w-AlN, palladium atom occupying an aluminum lattice site, net spin 1 μB at charge -2 and 0 μB at charge -3 by HSE06 (remark: such values missed their lab check) → relaxation energy (charge -2, from the geometry of charge -3) 0.80 eV, Huang Rhys factor (charge -2, from the geometry of charge -3) 32, effective phonon energy (charge -2, along the -2/-3 configuration coordinate) 20 meV, relaxation energy (charge -3, from the geometry of charge -2) 0.85 eV, Huang Rhys factor (charge -3, from the geometry of charge -2) 31, effective phonon energy (charge -3, along the -2/-3 configuration coordinate) 22 meV
c-Si, defect pair of substitutional sulfur and fluorine at an interstitial site, net spin 0 μB at charge +1 and 1 μB at charge 0 by r2SCAN (remark: it has rearranged away from the named sites; depends on the cell's size; such values missed their lab check) → relaxation energy (charge +1, from the geometry of charge 0) 0.01 eV, Huang Rhys factor (charge +1, from the geometry of charge 0) 0.41, effective phonon energy (charge +1, along the +1/0 configuration coordinate) 33 meV, relaxation energy (charge 0, from the geometry of charge +1) 0.01 eV, Huang Rhys factor (charge 0, from the geometry of charge +1) 0.39, effective phonon energy (charge 0, along the +1/0 configuration coordinate) 31 meV
baddeleyite-type HfO2, iron at an interstitial site, net spin 2 μB at charge 0 and 1 μB at charge -1 by HSE06 (remark: such values missed their lab check) → relaxation energy (charge 0, from the geometry of charge -1) 0.79 eV, Huang Rhys factor (charge 0, from the geometry of charge -1) 32, effective phonon energy (charge 0, along the 0/-1 configuration coordinate) 18 meV, relaxation energy (charge -1, from the geometry of charge 0) 1.05 eV, Huang Rhys factor (charge -1, from the geometry of charge 0) 35, effective phonon energy (charge -1, along the 0/-1 configuration coordinate) 24 meV
HfZrO4 in Pc, #7, defect pair of a carbon atom occupying an oxygen lattice site and hydrogen at an interstitial site, on the O site with 2 Hf + 2 Zr neighbours at a mean 2.19 Å, net spin 1 μB at charge 0 and 0 μB at charge -1, in a metastable form at charge 0 by HSE06 (remark: one charge is never the lowest (negative U); such values missed their lab check) → relaxation energy (charge 0, from the geometry of charge -1) 1.03 eV, Huang Rhys factor (charge 0, from the geometry of charge -1) 29, effective phonon energy (charge 0, along the 0/-1 configuration coordinate) 29 meV, relaxation energy (charge -1, from the geometry of charge 0) 1.10 eV, Huang Rhys factor (charge -1, from the geometry of charge 0) 30, effective phonon energy (charge -1, along the 0/-1 configuration coordinate) 31 meV
4H-SiC, defect pair of antisite silicon on the carbon sublattice and fluorine at an interstitial site, on the hexagonal site of C, net spin 1 μB at charge 0 and 0 μB at charge -1 by r2SCAN (remark: one charge is never the lowest (negative U); such values missed their lab check) → relaxation energy (charge 0, from the geometry of charge -1) 0.47 eV, Huang Rhys factor (charge 0, from the geometry of charge -1) 9.7, effective phonon energy (charge 0, along the 0/-1 configuration coordinate) 42 meV, relaxation energy (charge -1, from the geometry of charge 0) 0.64 eV, Huang Rhys factor (charge -1, from the geometry of charge 0) 12, effective phonon energy (charge -1, along the 0/-1 configuration coordinate) 51 meV
alpha-Al2O3 in R-3c, #167, defect pair of a germanium atom occupying an aluminum lattice site and a vacant oxygen site, net spin 0 μB at charge +3 and 1 μB at charge +2, in a metastable form at charge +2 by HISS (remark: one charge is never the lowest (negative U); the pair isn't bound at some charges; such values missed their lab check) → relaxation energy (charge +3, from the geometry of charge +2) 1.75 eV, Huang Rhys factor (charge +3, from the geometry of charge +2) 30, effective phonon energy (charge +3, along the +3/+2 configuration coordinate) 51 meV, relaxation energy (charge +2, from the geometry of charge +3) 1.69 eV, Huang Rhys factor (charge +2, from the geometry of charge +3) 29, effective phonon energy (charge +2, along the +3/+2 configuration coordinate) 51 meV
MgO in Fm-3m, C on O's site, net spin 1 μB at charge +3 and 2 μB at charge +2, in a metastable form at charge +3 by HSE06 (remark: it has rearranged away from the named sites; one charge is never the lowest (negative U); such values missed their lab check) → relaxation energy (charge +3, from the geometry of charge +2) 1.80 eV, relaxation energy (charge +2, from the geometry of charge +3) 2.48 eV
InGaZnO4 in P2/m, #10, defect pair of a nitrogen atom occupying an oxygen lattice site and hydrogen at an interstitial site, with its cations ordered, on the O site with 2 Ga + 2 Zn neighbours at a mean 2.03 Å, net spin 1 μB at charge +3 and 0 μB at charge +2, in a metastable form at charge +2 by DD-r2SCAN (remark: one charge is never the lowest (negative U); the pair isn't bound at some charges; such values missed their lab check) → relaxation energy (charge +3, from the geometry of charge +2) 1.41 eV, Huang Rhys factor (charge +3, from the geometry of charge +2) 52, effective phonon energy (charge +3, along the +3/+2 configuration coordinate) 24 meV, relaxation energy (charge +2, from the geometry of charge +3) 1.61 eV, Huang Rhys factor (charge +2, from the geometry of charge +3) 48, effective phonon energy (charge +2, along the +3/+2 configuration coordinate) 30 meV
alpha-quartz SiO2, defect pair of a phosphorus atom occupying a silicon lattice site and hydrogen at an interstitial site, net spin 1 μB at charge +1 and 0 μB at charge 0, in a metastable form at charge +1 by HISS (remark: one charge is never the lowest (negative U); such values missed their lab check) → relaxation energy (charge +1, from the geometry of charge 0) 3.09 eV, relaxation energy (charge 0, from the geometry of charge +1) 3.99 eV
monoclinic ZrO2 in P2_1/c, #14, carbon at an interstitial site, net spin 1 μB at charge -1 and 0 μB at charge -2, in a metastable form at charge -1 by r2SCAN (remark: one charge is never the lowest (negative U); such values missed their lab check) → relaxation energy (charge -1, from the geometry of charge -2) 1.00 eV, Huang Rhys factor (charge -1, from the geometry of charge -2) 24, effective phonon energy (charge -1, along the -1/-2 configuration coordinate) 34 meV, relaxation energy (charge -2, from the geometry of charge -1) 1.02 eV, Huang Rhys factor (charge -2, from the geometry of charge -1) 22, effective phonon energy (charge -2, along the -1/-2 configuration coordinate) 40 meV
rutile SnO2 in P4_2/mnm, #136, gallium atom occupying a tin lattice site, net spin 2 μB at charge +1 and 1 μB at charge 0, in a metastable form at charge 0 by HSE06 (remark: from an extrapolated curve; such values missed their lab check) → relaxation energy (charge +1, from the geometry of charge 0) 1.17 eV, Huang Rhys factor (charge +1, from the geometry of charge 0) 38
cubic Y2O3, bismuth atom occupying an yttrium lattice site, on the Y site with 6 O neighbours at a mean 2.28 Å, net spin 0 μB at charge +2 and 1 μB at charge +1 by r2SCAN (remark: one charge is never the lowest (negative U); such values missed their lab check) → relaxation energy (charge +2, from the geometry of charge +1) 1.11 eV, Huang Rhys factor (charge +2, from the geometry of charge +1) 18, effective phonon energy (charge +2, along the +2/+1 configuration coordinate) 56 meV, relaxation energy (charge +1, from the geometry of charge +2) 1.25 eV, Huang Rhys factor (charge +1, from the geometry of charge +2) 22, effective phonon energy (charge +1, along the +2/+1 configuration coordinate) 52 meV
diamond-cubic Ge, defect pair of substitutional carbon and substitutional phosphorus, net spin 0 μB at charge +1 and 1 μB at charge 0 by DD-r2SCAN (remark: a lower electronic state was found; the pair isn't bound at some charges; from an extrapolated curve; such values missed their lab check) → relaxation energy (charge 0, from the geometry of charge +1) 0.50 eV